Calculated properties

According to r2SCAN+D4, HfVI6 (P-31m) has a calculated band gap of 1.46 eV.
At the r2SCAN level, monoclinic K2AgF4 shows a density of 3.50 g/cm³, an energy above the convex hull of competing phases of 11 meV/atom and an atomization energy per atom of 3.45 eV/atom.
According to r2SCAN, the (112) surface of Mg2SeS (P-4m2) has an ionization energy of 6.45 eV.
According to r2SCAN, La2Rh2Sn (C2/c) has a net magnetization of 0.00 μ_B/atom.
According to HSE06, SnIrTe (P2_1/c) has a calculated band gap of 0.93 eV.
At the r2SCAN level, the (321) surface of Y12Ni6Pb (Im-3) shows a specific surface energy of 1.18 J/m2.
According to derived from r2SCAN and from AFQMC on cohesion (with the RPA's size correction), orthorhombic MgSiN2 (Pna21) has a volumetric cohesive energy E_coh/V from auxiliary-field QMC of 0.508 eV/Å³.
According to r2SCAN, the (116) face of MgAu7Al2 (I4/mmm) has an E_vac − EF of 4.73 eV.